* AlGa₃N₂P₂ (Cm, #8), (010) surface, 3.5 Å thick film: DFT (r2SCAN) avg. NN distance r_NN 1.947 Å, height difference between the highest and lowest nuclei in the film 3.167 Å, minimum distance between any two atoms 1.803 Å